First-principles data

optB88-vdW gives scandium aluminum indium nitride (ScAl2InN4) (Cmmm) (remark: doubtful: the cell and its end members may not have kept one structure) an energy of mixing from Sc3InN4 and Al3InN4 in the Cmmm structure of 106.9 meV/atom.